Calculated properties

VASP (PBEsol, Makov-Payne) run on complex of a 4-fold coordinated vacancy with neighboring Sc and Al atoms in HfO2 for Δμ(O) = −2 eV finished: depth of the first electron = 0.595 eV, relaxation energy of the first electron = 1.16 eV, correlation energy U = 0.200 eV